{"formula": "monoclinic PdHf7O16(0 1 0) slab", "sg": "Cc", "xc": "r²SCAN", "remark": "perhaps lowered by a distortion", "surface energy σ [J m⁻²]": 1.65}
{"formula": "monoclinic Cs8Mg3Cd9Te4S12(1 1 1) slab", "sg": "Pc", "xc": "r2SCAN+rVV10", "surface energy σ [J m⁻²]": 0.45}
{"formula": "monoclinic Hf6AgC4S4(0 0 1) slab", "sg": "P2/m", "xc": "r²SCAN", "surface energy σ [J m⁻²]": 0.46}
{"formula": "CuBeO2", "sg": "P42/mmc", "case": "(201) surface", "xc": "r2SCAN+U", "surface energy σ [J m⁻²]": 1.45}
{"formula": "moganite (silicon dioxide)", "case": "(1 1 2)-oriented surface", "xc": "r²SCAN", "surface energy σ [J m⁻²]": 1.92, "expt.": "SiO2 (amorphous): mean surface energy = 0.26 J/m² (siloxane (Si-O-Si) surface)"}
{"formula": "ZrVIr", "sg": "Amm2", "case": "(013) surface", "xc": "r²SCAN", "surface energy σ [J m⁻²]": 2.70}
{"formula": "cubic Mg6Cu16Si7(3 1 1) slab", "sg": "Fm-3m", "xc": "PBEsol", "surface energy σ [J m⁻²]": 1.46}
{"formula": "tetragonal Pt3Pb3Bi4(1 1 0) slab", "sg": "P4/m", "xc": "r²SCAN", "surface energy σ [J m⁻²]": 0.47}
{"formula": "monoclinic Zr6Sn2C(0 1 1) slab", "sg": "P2_1/c", "xc": "r²SCAN", "surface energy σ [J m⁻²]": 1.40}
{"formula": "copper(II) molybdate-III(0 1 0) slab", "xc": "r²SCAN", "surface energy σ [J m⁻²]": 0.37}
{"formula": "hexagonal Mg2Mo3O8(0001) slab", "sg": "P6_3mc", "xc": "r2SCAN+U", "remark": "may be polar", "surface energy σ [J m⁻²]": 1.36}
{"formula": "cubic Pb2Pd2O7(3 3 1) slab", "sg": "Fd-3m", "xc": "r²SCAN", "surface energy σ [J m⁻²]": 0.81}